DFT results

We ran RPBE//r2SCAN+rVV10 on the reaction 1/2 I2(g) → I(surface) on aluminum (110) surface, bare before adsorption, with 2.2 × 10¹⁴ I atoms/cm² adsorbed (cell area 0.90 nm²) (remark: r2SCAN+rVV10 missed its lab check) and found that its mean ΔE$_{rxn}$ from zero up to this coverage is -1.30 eV and its coverage-averaged reaction energy, 1.1 nm⁻² → this coverage is -1.31 eV. When the reaction HCl(g) → HCl(surface, split or whole) on initially bare InP(110), after adsorbing 0.7 HCl per nm² (1.47 nm² cell) is calculated with rev-vdW-DF2//r2SCAN+rVV10 (remark: r2SCAN+rVV10 missed its lab check on metals), the mean ΔE$_{rxn}$ from zero up to this coverage is -1.36 eV. We ran HSE06//r2SCAN+rVV10 on the reaction HF(g) → HF(surface, split or whole) on β-Si$_{3}$N$_{4}$(0001) surface with initial F and NH coverages of 6.0 and 6.0 nm⁻², respectively, after uptake of 1.3 HF per nm² (cell area 1.50 nm²) (remark: not checked against measurements; a rebuilt layer, which a real surface needn't reach) and found that its mean ΔE$_{rxn}$ from zero up to this coverage is -0.77 eV and its coverage-averaged reaction energy, 0.7 nm⁻² → this coverage is -1.34 eV. We ran RPBE//r2SCAN+rVV10 on the reaction O(surface) + 2 HF(g) → 2 F(surface) + H2O(g) on initially clean amorphous HfO$_{2}$ with 10.0 O atoms per nm² each replaced by 2 F (cell area 1.20 nm²) (remark: not checked against measurements; a rebuilt layer, which a real surface needn't reach; one patch of a glass that a learned potential made; the slab may be too thin) and found that its mean ΔE$_{rxn}$ from zero up to this coverage is -1.28 eV and its coverage-averaged reaction energy, 7.5 nm⁻² → this coverage is -0.87 eV. When the reaction 1/2 Cl2(g) → Cl(surface) on Cl-covered cubic TaN(100) at a coverage of 5.2 Cl atoms/nm², starting from the clean surface (cell area 0.77 nm²) is calculated with rev-vdW-DF2//r2SCAN+rVV10 (remark: not checked against measurements; r2SCAN+rVV10's magnetism here may be an artefact; the starting surface has a lower form), the mean ΔE$_{rxn}$ from zero up to this coverage is -2.69 eV and the coverage-averaged reaction energy, 2.6 nm⁻² → this coverage is -2.61 eV. When the reaction HBr(g) → Br(surface) + 1/2 H2(g) on initially bare Au(100), after adsorbing 3.0 Br per nm² (1.34 nm² cell) is calculated with rev-vdW-DF2//r2SCAN+rVV10 (remark: r2SCAN+rVV10 missed its lab check), the mean ΔE$_{rxn}$ from zero up to this coverage is -0.84 eV. When the reaction O(surface) + 2 HF(g) → 2 F(surface) + H2O(g) on rearranged form of fluorinated monoclinic ZrO2(-111), with F, after replacing 2.3 O per nm² by 2 F each (1.33 nm² cell) is calculated with HSE06//r2SCAN+rVV10 (remark: not checked against measurements; a rebuilt layer, which a real surface needn't reach), the mean ΔE$_{rxn}$ from zero up to this coverage is -1.25 eV and the coverage-averaged reaction energy, 1.5 nm⁻² → this coverage is -1.21 eV. We ran HSE06//r2SCAN+rVV10 on the reaction 1/2 O2(g) → O(surface) on O adsorbed on clean diamond C(100)-2×1 with unbuckled dimers, 4.0 atoms/nm² (cell area 1.01 nm²) (remark: r2SCAN+rVV10 missed its lab check on metals; a rebuilt layer, which a real surface needn't reach; r2SCAN+rVV10's magnetism here may be an artefact) and found that its mean ΔE$_{rxn}$ from zero up to this coverage is -2.83 eV and its coverage-averaged reaction energy, 1.0 nm⁻² → this coverage is -3.02 eV.